Q: What does PET-OMAD-S (machine-learned potential) give for Ag2 Al1 Lu3 (space group P-3m1, trigonal)?
A: The wavenumber of the lowest-lying optical phonon at the Brillouin zone centre (negative if imaginary) is 52.50 cm⁻¹.

Task: estimate the PBEsol result for ordered Mg0.25Hg0.75S (space group I-42m, tetragonal) (remark: without LO-TO splitting).
Answer: maximum zone-center phonon frequency (no LO-TO splitting) 334 cm⁻¹

Q: What does r2SCAN+D3(BJ) give for Ag2ThBr6 (space group P-31m)?
A: The formation energy per atom is -1.46 eV per atom.

Task: estimate the PBEsol result for ordered Ta0.5Nb0.5SiP (space group P4mm, tetragonal).
Answer: cell volume per atom 14.8 Å^3/atom

Task: estimate the PET-OMAD-S (machine-learned potential) result for As3 Ga2 In4 P1 Sb2 (space group P1, triclinic).
Answer: cell volume per atom 27.7 Å^3/atom

Task: estimate the HSE06 result for ordered Rb0.75K0.25CuO (space group Imm2, orthorhombic).
Answer: calculated density 3.567 g/cm³, average nearest-neighbour interatomic distance 2.149 Å, cell parameter a 5.411 Å, b lattice parameter 10.16 Å, cell parameter along the c axis 10.39 Å and average distance d_avg from K to the 2 nearest atoms 2.801 Å

Q: What does HSE06+D3(BJ) give for ordered WSe0.5S0.5Te (space group P1, triclinic)?
A: The bulk modulus K is 63 GPa.

Q: What does PET-OMat-S (machine-learned potential) give for ordered Sc0.5Al0.5N (space group R3m, rhombohedral)?
A: The cell volume per atom is 12.7 Å^3/atom.

Task: estimate the r2SCAN result for Al1 As2 Ga2 N1 (space group Imm2, orthorhombic) (under uniaxial strain of +2.25% in the [100] direction, other dimensions fixed).
Answer: average nearest-neighbour interatomic distance 2.240 Å, shortest Al–neighbor distance in the first coordination shell 2.053 Å and maximum first-shell bond length around aluminum 2.053 Å

Q: What does HISS give for F4 Mo1 N2 (space group P-1, triclinic) (-0.8% strain applied along the [100] axis)?
A: The magnetization M is 0.29 μ_B/atom.

Task: estimate the PBEsol result for Be3 S5 Se1 Zn3 (space group P3m1, trigonal).
Answer: static k value 8.4

Q: What does r2SCAN give for Cl2 Mn1 O2 Sr2 (space group I4/mmm, tetragonal) (+0.8% strain applied along the [001] axis)?
A: The largest atomic spin magnetic moment is 4.231 μB, the total energy per atom referenced to zero strain is 0.271 meV/atom and the uniaxial normal stress (compression negative) is 0.549 GPa.

Task: estimate the HSE06 result for Al2 B2 La1 (space group P-3m1, trigonal).
Answer: formation energy per atom -0.16 eV per atom

Task: estimate the r2SCAN result for Cr4Ru (space group I4/m) (-2% biaxial strain in the (001) plane).
Answer: cell parameter a 6.309 Å, cell parameter along the c axis 2.902 Å, calculated density 8.887 g/cm³, average nearest-neighbour interatomic distance 2.446 Å, shortest Cr–neighbor distance in the first coordination shell 2.426 Å and maximum first-shell bond length around chromium 2.930 Å

Q: What does AM05 give for Ga1 Mg1 Rh2 (space group Fm-3m, cubic)?
A: The cell volume per atom is 13.9 Å^3/atom.

Q: What does HSE06 give for Au4 In1 La1 (space group F-43m, cubic)?
A: The calculated E_gap is 0.00 eV.